First-principles data

HSE06 predicts that Mg2 N8 Si5 [#9] has a volume of 11.2 Å^3/atom.
r²SCAN predicts that Ga2V3O8 [Cmce] has a G of 72 GPa and an elastic modulus (E) of 191 GPa.
the study of adsorption in HSE06 (starting from r2SCAN+rVV10's structures) gives C4 Co1 Hg1 N4 Se4(100) [#82] a ΔE_ads(CO) at the HSE06 level of 0.00 eV.
r²SCAN predicts that Ca16 O32 Rh1 Si7 [#8] has a maximum on-site magnetic moment of 1.26 μB and a magnetization of 0.05 T.
r²SCAN predicts that Ca2 Ge1 O4 [#142] has an E_f of -2.71 eV per atom.
r2SCAN+rVV10 predicts that Cd5 S1 Te4 [#156] has an E_f of -0.54 eV per atom.
HSE06 predicts that Ba3 Hf2 O7 [#139] has a theoretical min. direct gap of 5.28 eV, a mass density of 7.72 g/cm³ and a signed distance to the hull of all other phases (positive above) of -1 meV atom⁻¹.
HSE06 predicts that Be1 Mg1 P4 Sn2 [#82] has a theoretical min. direct gap of 1.94 eV and a theoretical energy gap including spin-orbit interaction of 1.84 eV.
r²SCAN gives In2SbP [I-42d] an E_f of -0.29 eV per atom.
r²SCAN predicts that a dilute Ca solute in ScTi9N9 [P-1] has an enthalpy of dissolution per Ca atom of 1.06 eV, an enthalpy of solution of Ca at saturation of 1.06 eV and a volume change per Ca solute atom of 3.9 Å3.
r²SCAN predicts that HfTe5 [Cmcm] (elements: metals) has an energy cost of the most favourable interchange of two atoms of different species of 2.59 eV.
r²SCAN gives Ge2 Pt2 Th1(112) [#129] an E_surf of 1.15 J/m2.